Computed values

At the LAK on r2SCAN geometries level, a Zn atom (bonded to 4 O; 2.94 Å from the defect) at an O vacancy holding one H (charge +1; as H on metal; the missing O was bonded to 1 Ga and 3 Zn; nearest metals Zn at 1.7 Å, Zn at 2.0 Å, Ga at 2.1 Å, Zn at 2.9 Å and Ga at 3.4 Å) in a-GaZnO (Ga:Zn = 1:1) (remark: such values missed their lab check; a learned potential made the glass) shows a quadrupole coupling C_Q of ⁶⁷Zn of 25.7 MHz.

At the PBEsol on HSE06 geometries level, Zn incorporated on the Ga sublattice complexed with Mg incorporated on the Ga sublattice in gallium mononitride (GaN) (charge -1, spin 1/2, about C1 symmetry, nucleus: Mg with 4 N at 2.01 to 2.10 Å, part of the defect, 2.1 Å from the atom with the most spin) shows a quadrupole coupling eQVzz/h of ²⁵Mg of 5.55 MHz and a net spin on the atom (in its Voronoi cell) of 0.010 electrons.

According to r2SCAN meta-GGA, an N vacancy near the interface of Al2O3 on Al0.25Ga0.75N(0001) (3.5 Å into the Al0.25Ga0.75N from interface 2, the N face, (000-1), of Al0.25Ga0.75N against Al2O3, at a site bonded to 4 Ga) (remark: one site in one model; shallow levels aren't counted) has a stable charge with the Fermi level at the VBM of Al0.25Ga0.75N of 3 e and a stable charge with the Fermi level at the CBM of Al0.25Ga0.75N of -1 e.

According to RPBE, cobalt monoaluminide (CoAl) (space group Pm-3m) (uniaxial strain ⊥ (100), zero transverse strain) (remark: not checked against measurements; in r2SCAN an instability sets in before the peak) has an ideal strength in uniaxial strain (first peak of the true stress) of 34.4 GPa and an engineering tensile strain at the peak stress of 57 %.

At the HSE06 on r2SCAN geometries level, an O atom (bonded to 1 In and 3 Zn; 2.88 Å from the defect) at an O vacancy holding one H (charge +1; as H on metal; the missing O was bonded to 1 In and 3 Zn; nearest metals Zn at 1.9 Å, Zn at 1.9 Å, In at 2.4 Å, Zn at 2.8 Å and In at 3.0 Å) in a-InZnO (In:Zn = 1:2) (remark: such values missed their lab check; a learned potential made the glass; includes a lasting rearrangement of the glass) shows a quadrupole coupling C_Q of ¹⁷O of -0.88 MHz.

According to ωB97M-V//ωB97X-D3(BJ), the gas-phase abstraction SiH(N(CH3)2)3 + F → Si(N(CH3)2)3 + HF has a reaction enthalpy at 298 K of -159.6 kJ/mol, a Gibbs energy of reaction at 100 °C and 1 bar of -172.6 kJ/mol, a Gibbs energy of reaction at 200 °C and 1 bar of -175.8 kJ/mol, a Gibbs energy of reaction at 300 °C and 1 bar of -178.9 kJ/mol and a Gibbs energy of reaction at 400 °C and 1 bar of -181.9 kJ/mol.

According to r2SCAN+rVV10, the reaction Si-H* + MgCp2 → Si-Mg(C5H5)* + CpH (ligand exchange on a hydrogen-ended surface) on (2×1)-reconstructed Si0.5Ge0.5(100) surface with each dimer atom capped by a single hydrogen atom (A = 1.22 nm² per surface cell) (remark: not checked against measurements; one random arrangement of the alloy) has an activation barrier (from the adsorbed state) of 1.27 eV, a transition-state energy (relative to the separated reactants) of 0.79 eV, a reverse barrier (from the adsorbed products) of 0.49 eV and an overall barrier (largest rise from any state to a later one, desorption included) of 1.27 eV.

At the G0W0@ωB97X-D3(BJ)//ωB97X-D3(BJ) level, gaseous ZnMeI (name: iodo(methyl)zinc) (remark: not checked against measurements) shows a binding energy of occupied level 8 (counted from the highest, with levels of like energy grouped) of 22.1 eV.

According to r2SCAN+rVV10, Pd_4 cluster on the clean RuAl(110) surface (no reaction with the surface) (remark: this method missed its lab check; the program warned about an electronic state; the slab's magnetism may be an artefact) has an energy of the heaped or upright form less the flat-lying form of 1.62 eV.

According to HSE06//r2SCAN+rVV10, diamond(100)-(2×1), with one H on each dimer atom, after adsorbing 2.0 O per nm² (surface area of 1.01 nm² per cell) (remark: a rebuilt layer, which a real surface needn't reach; r2SCAN+rVV10 missed its lab check on level shifts) has a highest occupied level of the slab's upper half (relative to vacuum) of -5.21 eV and a lowest unoccupied level of the slab's upper half (relative to vacuum) of -0.59 eV.

According to HSE06 ΔSCF on r2SCAN+rVV10 geometries, a Cl atom (bonded to Ti; one of 3 alike) of intact adsorbed TiCl4 on bare Ge(100) p(2×2) surface with tilted dimers (0.78 nm⁻² coverage) (remark: its lab check passed, but had no case like this) has a core-level Cl 2p3/2 binding energy (from the vacuum level of the adsorbate-free surface, calibrated to one measured line) of 203.04 eV.

At the PBEsol on HSE06 geometries level, F on O's site next to Hf on Y's site in cubic Y2O3 (space group Ia-3) (charge -1, spin 1/2, on the Y site with 6 O at a mean 2.28 Å, about C1 symmetry, nucleus: Y with 6 O at 2.24 to 2.38 Å, 3.71 Å from the atom with the most spin) (remark: hardly checked against measurements for such a metal; the orbital term is left out, and may be large; the isotropic part lacks core polarization) shows an isotropic ⁸⁹Y hyperfine coupling a of -22.1 MHz and an axial ⁸⁹Y hyperfine coupling b (A∥ = a + 2b) of -2.73 MHz.

At the DFT (PBEsol) level, the band of the O-H stretch of OH bonded to Hf (one mode per cell) at the reacting site before the step O-H* + MoF6 → O-MoF5* + HF on hydroxylated monoclinic HfO2(-111), with 2.3 terminal OH and 2.3 bridging OH per nm² (1.3 nm² cell) (remark: not checked against measurements; other bonds also changed, which the equation doesn't show) shows an infrared intensity (per cell, field normal to the surface) of 11 km/mol.

According to r2SCAN meta-GGA, an O atom (bonded to 1 In, 1 Ga and 1 Zn; 3.86 Å from the defect) at interstitial H (charge -1; as a hydroxyl; nearest metals Ga at 2.5 Å, In at 2.7 Å, In at 2.8 Å, In at 3.2 Å and Ga at 3.2 Å) in amorphous In-Ga-Zn oxide (In:Ga:Zn = 1:4:1) (remark: such values missed their lab check; a learned potential made the glass; metals trap two of the electrons, and in HSE06 such forms are almost never as stable as charge +1) has a quadrupole coupling C_Q of ¹⁷O of 5.08 MHz and a field-gradient asymmetry η of 0.46.

According to TASK, interstitial O near the interface of HfO2/SiO2 on Si0.75Ge0.25(001) strained to Si (0.0 Å into the Si0.75Ge0.25 from interface 1, the upper (001) face of Si0.75Ge0.25 against SiO2, bonded to 2 Si at charge 0, bonded to 2 Si at charge -2) (remark: one site in one model; shallow levels aren't counted; the defect moves or rebonds away from this site) has a stable charge across the gap of Si0.75Ge0.25 of 0.00 e.

At the r2SCAN meta-GGA level, an O atom (bonded to 3 Ga; 2.60 Å from the defect) at interstitial H (charge -1; as a hydroxyl; nearest metals Ga at 2.4 Å, Ga at 2.6 Å, In at 2.7 Å, Ga at 2.9 Å and In at 2.9 Å) in a-InGaO (In:Ga = 1:2) (remark: not checked against measurements; a learned potential made the glass; metals trap two of the electrons, and in HSE06 such forms are almost never as stable as charge +1; includes a lasting rearrangement of the glass; without the cell's charged background, about 0.2 eV higher per unit of positive charge; with the core hole its sign may differ) shows an initial-state O 1s binding-energy shift (relative to its element's mean in the defect-free film) of 0.45 eV and an initial-state O 1s binding-energy shift (relative to the same atom without the defect) of -0.14 eV.